First-principles data

With r2SCAN, we obtain for an H atom (of a hydroxyl; nearest O at 0.972 and 2.37 Å; its O has In at 2.13 Å (which has 6 O), In at 2.13 Å (5 O)) at interstitial H (charge +1; as a hydroxyl; nearest metals In at 2.6 Å, In at 2.7 Å, Zn at 2.8 Å, Zn at 3.0 Å and In at 3.1 Å) in low-density amorphous InGaZnO₄ (5.53 g/cm³) (remark: such values missed their lab check, which had only other elements; a learned potential made the glass) a ²H NMR quadrupolar coupling parameter C_Q of 0.281 MHz and an electric-field-gradient (EFG) asymmetry η of 0.06.

With LAK on r2SCAN geometries, we obtain for an H atom (neighbours Zn at 1.67 Å (which has 3 O), In at 1.96 Å (5 O); nearest O at 2.43 and 2.52 Å) at interstitial H (charge -1; as H on metal; nearest metals Zn at 1.7 Å, In at 2.0 Å, Ga at 2.7 Å, In at 3.2 Å and In at 3.3 Å) in In-Ga-Zn oxide (amorphous, 2:1:1 metal atomic ratio) (remark: such values missed their lab check, which had only other elements; a learned potential made the glass; usually not the lowest form at this charge) a ²H NMR quadrupolar coupling parameter C_Q of 0.042 MHz and an electric-field-gradient (EFG) asymmetry η of 0.69.

Calculations on an H atom (of a hydroxyl; nearest O at 0.975 and 2.58 Å; its O has Zn at 1.96 Å (which has 4 O), In at 2.10 Å (5 O)) at interstitial H (charge -1; as a hydroxyl; nearest metals Zn at 2.4 Å, Zn at 2.5 Å, In at 2.5 Å, In at 2.9 Å and In at 3.3 Å) in amorphous In-Ga-Zn oxide (In:Ga:Zn = 5:1:3) with r2SCAN (remark: such values missed their lab check, which had only other elements; a learned potential made the glass; it may ionize in a larger cell; metals trap two of the electrons, and in HSE06 such forms are almost never as stable as charge +1; includes a lasting rearrangement of the glass) yield a ²H NMR quadrupolar coupling parameter C_Q of 0.275 MHz and an electric-field-gradient (EFG) asymmetry η of 0.04.

With LAK on r2SCAN geometries, we obtain for an H atom (neighbours Ga at 1.59 Å (which has 4 O); nearest O at 2.44 and 2.46 Å) at interstitial H (charge -1; as H on metal; nearest metals Ga at 1.6 Å, Ga at 2.4 Å, Zn at 2.4 Å, Zn at 2.9 Å and In at 3.2 Å) in In-Ga-Zn oxide (amorphous, 5:1:6 metal atomic ratio) (remark: such values missed their lab check, which had only other elements; a learned potential made the glass; usually not the lowest form at this charge) a ²H NMR quadrupolar coupling parameter C_Q of 0.067 MHz and an electric-field-gradient (EFG) asymmetry η of 0.06.

With LAK on r2SCAN geometries, we obtain for an H atom (of a hydroxyl; nearest O at 0.996 and 1.60 Å; its O has Zn at 2.12 Å (which has 5 O), In at 2.24 Å (6 O), In at 2.31 Å (6 O)) at interstitial H (charge -1; as a hydroxyl; nearest metals In at 2.3 Å, In at 2.5 Å, Zn at 2.5 Å, In at 2.6 Å and In at 2.8 Å) in In-Ga-Zn oxide (amorphous, 4:2:3 metal atomic ratio) (remark: such values missed their lab check, which had only other elements; a learned potential made the glass; metals trap two of the electrons, and in HSE06 such forms are almost never as stable as charge +1) a ²H NMR quadrupolar coupling parameter C_Q of 0.189 MHz and an electric-field-gradient (EFG) asymmetry η of 0.08.

With HSE06 on r2SCAN geometries, we obtain for an H atom (of a hydroxyl; nearest O at 1.001 and 1.64 Å; its O has In at 2.18 Å (which has 5 O), In at 2.19 Å (5 O), In at 2.29 Å (7 O)) at interstitial H (charge +1; as a hydroxyl; nearest metals In at 2.5 Å, In at 2.5 Å, In at 2.7 Å, In at 2.8 Å and In at 2.9 Å) in amorphous In₂O₃ (remark: such values missed their lab check, which had only other elements; a learned potential made the glass) a ²H NMR quadrupolar coupling parameter C_Q of 0.185 MHz and an electric-field-gradient (EFG) asymmetry η of 0.06.